Simulation summary

At the r2SCAN meta-GGA level, potassium cyanide [R3m] shows a formation enthalpy of -0.35 eV/atom. Experimentally, KCN (Fm-3m) has a formation enthalpy of -112.5 kJ/mol (298 K).
According to r2SCAN meta-GGA, Mn4Ga3Ge [R3] has a largest local moment of 3.44 μ_B, a magnetization of 0.00 T, an absolute spin polarisation at the Fermi level of 0.00 % and an energy by which FM order is favored over the best competing order of -32 meV per magnetic atom.
According to r2SCAN+U, TaCoNaO4 [P1] has an average volume per atom of 11.3 Å³ per atom.
At the r2SCAN meta-GGA level, PdCoSr [P4/nmm] shows an average volume per atom of 22.5 Å³ per atom.
At the r2SCAN+U level, molybdenum sesquioxide [Fddd] shows a largest local moment of 1.73 μ_B and a magnetization of 0.00 T.
According to r2SCAN meta-GGA, MnCr [Pm-3m] has a formation enthalpy of 0.02 eV/atom.
According to r2SCAN meta-GGA, Ru2TiCrBa3RbO12 [Cmme] (remark: the magnetic order is undecided) has a largest local moment of 2.17 μ_B, a magnetization of 0.14 T and an energy by which FM order is favored over the best competing order of -233 meV per magnetic atom.
At the r2SCAN meta-GGA level, MgBe2As2 [P-3m1] shows a rigidity modulus of 53 GPa and a Young modulus of 130 GPa.
According to r2SCAN meta-GGA, FeBaN2 [Cmce] has a net magnetization of 0.00 μB/atom.
At the r2SCAN+DMFT at 600 K with J = 0.2 eV and a fixed double counting level, NiRhSe4 [P21/c] (j: 0.2, double counting: fixed, bands: r2scan, kelvin: 600) shows a magnetic-ion contribution to the states at the poorer edge of the DMFT gap (0 if there is no gap or a wide band sets it) of 0.00 %.
At the r2SCAN meta-GGA level, iridium sesquioxide [Pm] shows a formation enthalpy of -0.78 eV/atom.
At the the learned potential PET-MAD, at its own relaxed structure and not DFT's level, Rh3Se2O8 [R-3m] shows a V0 (MLIP-relaxed structure) of 13.30 Å³ per atom, an E_f (MLIP energies, MLIP-relaxed geometries) of -0.639 eV/atom and a ML-potential decomposition energy (negative if stable, all structures relaxed with the same potential) of 197 meV/atom.
According to r2SCAN meta-GGA, NbLa2O4 [Ama2] has a net magnetization of 0.00 μB/atom.
According to r2SCAN meta-GGA, Zr3C [Pnma] (remark: the magnetic order is undecided) has a net magnetization of 0.15 μB/atom.
At the r2SCAN meta-GGA level, Ga2Ta5P [I4/mcm] shows a rigidity modulus of 96 GPa and a Young modulus of 249 GPa.
At the r2SCAN meta-GGA level, FeMn4CoN4 [Cmmm] shows a frozen-geometry energy gain of ferromagnetic over antiparallel order of -197.0 meV per magnetic atom, a change in ferromagnetic stabilization energy per 1% increase in volume of -8.32 meV per magnetic atom and a ratio of local moment magnitudes in the ferromagnetic state to those in the antiferromagnetic state of 0.93.